First-principles data

We ran DD-r2SCAN + one-dimensional multiphonon theory with HSE06 coupling on a vacancy–H defect pair (V_As–H_i) in GaAs (net magnetization 1 μB (q = +1), 0 μB (q = 0)) (remark: one charge is never the lowest (negative U); one vibration describes it poorly; from an extrapolated curve; such values missed their lab check badly, and real capture can be far faster) and found that its direct nonradiative multiphonon hole capture cross section at room temperature, initial charge state 0 is 1.2e-15 cm².
We ran PBEsol on r2SCAN geometries on a recoiling Si atom in Si2N2O (sinoite structure, axes c < b < a, bonded to 3 N and 1 O, 200-atom cell at 0 K, kicked along [-0.32 1 -0.84], 36° from pointing at a bonded neighbour, on a line that passes 1.0 Å from the O atom 3.6 Å ahead, one trajectory after a recoil of 61.6 eV) (remark: not checked against measurements) and found that its stored energy of the relaxed damage is 6.09 eV.
When the etch step (*Si)3CH + OH(g) → (*Si)3C• + H2O(g) (OH• taking H) on 4H-SiC(000-1) slab whose top C atoms each carry one H (lateral cell area of 0.98 nm²) is calculated with HSE06-D3(BJ)//r2SCAN+rVV10 with a CCSD(T) cluster correction (remark: this method missed its lab check on barriers; no saddle was found; on the hexagonally stacked one of this polytype's two terraces; semilocal DFT tends to lower or remove radicals' barriers), the effective activation energy Ea,eff (largest uphill climb from any state to a later one, desorption included) is 0.27 eV.
When a surface O atom (bonded to H and 2 Al; level with the adsorbate-free surface's top heavy atom) beside reacted EtSH (split into C2H5S (on Al) and H (on O)) on bare, unpassivated amorphous Al2O3 (at a coverage of 0.90/nm²) is calculated with r2SCAN+rVV10 (remark: one small patch, and a learned potential made the glass; other products may be lower), the bonded O–H distance is 0.96 Å, the distance from O to its nearest bonded Al neighbour is 1.84 Å and the largest bonded O–Al distance is 1.89 Å.
We ran optB88-vdW//rev-vdW-DF2 on the reaction Co(tmeda)Cl2* + H* → Co(tmeda)Cl* + HCl* on Co/Si-terminated CoSi2(110) (tmeda: tetramethylethylenediamine) (remark: the same calculation in rev-vdW-DF2 missed its lab check; the path's real top is probably higher; probably too high; only an estimate, as no saddle converged) and found that its Ea relative to separately adsorbed reactants is 0.91 eV.
When a Ga atom (bonded to 4 O; 3.76 Å from the defect) at an O vacancy holding one H (charge -1; as H on metal; the missing O was bonded to 2 Ga and 1 Zn; nearest metals Ga at 1.6 Å, Zn at 1.8 Å, Ga at 3.1 Å, Zn at 3.4 Å and Ga at 3.5 Å) in amorphous Ga-Zn mixed oxide with a molar Ga-to-Zn ratio of 2:1 is calculated with LAK on r2SCAN geometries (remark: such values missed their lab check; a learned potential made the glass; metals trap two of the electrons), the quadrupole interaction constant C_Q of the ⁷¹Ga nucleus is -7.6 MHz.
We ran RPBE ΔSCF on r2SCAN+rVV10 geometries on a C atom (in C6H18N3Ti; bonded to 2 H, N and C; one of 2 alike) of the adsorbed product of the step N-Ti(NEtMe)3* + NH3 → N-Ti(NH2)(NEtMe)2* + HNEtMe (earlier: Ti(NEtMe)4 binds at N-H and loses NEtMe as HNEtMe) on TiN(111) slab capped by a complete layer of NH in place of the next N plane (at a coverage of 1.08/nm²) (remark: its lab check passed, but had no case like this; an idealized termination; the product may have lower forms; the hole is probably overscreened in this small cell) and found that its BE(C 1s) relative to the Fermi edge with single-line experimental calibration is 286.11 eV.
We ran rev-vdW-DF2 on an ordered monolayer of the sulfonic acid C8H18O3S (R-SO3H → RSO3* + H*, R = octyl, H* on a surface anion) on bare GaN(10-10) (3.04 molecules per nm², 1 per cell) and found that its gauche defect count of the molecular tails is 0 per cell, its average number of bonds formed with the substrate is 2 per molecule and its average length of the bonds between the molecule's oxygen and surface gallium is 2.00 Å.